Simulation summary

When a C atom (bonded to H, C and N; C-C 1.37 Å, C-N 1.37 Å) of intact adsorbed pyrrole on bare α-Al2O3(0001) (coverage 0.73 per nm²) is calculated with PBEsol ΔSCF on r²SCAN+rVV10 geometries, the BE(C 1s) relative to E_vac of the surface prior to adsorption (single-line experimental calibration) is 290.77 eV. We ran r²SCAN ΔSCF on r²SCAN+rVV10 geometries on a C atom (in C2H6N; bonded to 3 H and N; one of 2 alike) of reacted W(NtBu)2(NMe2)2 (split into C10H24N3W (on Ru) and C2H6N (on Ru)) on clean Ru(0001) surface (coverage 0.63 per nm²) (remark: its lab check passed, but had no case like this; other products may be lower) and found that its Fermi-referenced C 1s XPS binding energy calibrated to a single measured peak is 285.05 eV.